Task: estimate the r²SCAN on r²SCAN+rVV10 geometries result for a surface Ga atom (bonded to 3 N, and to N of the adsorbate; level with the adsorbate-free surface's top heavy atom; Ga-N 1.87 to 1.96 Å, Ga-adsorbate N 2.01 Å) beside intact adsorbed Ti(NMe2)4 on bare GaN(10-10) (coverage 1.01 per nm²) (remark: partly dissociated, with a bond stretched by over 18%).
Answer: atoms-in-molecules (AIM) charge on Ga in the ground state 1.62 e and atoms-in-molecules (AIM) charge on Ga with the core vacancy present and its charge counted 1.93 e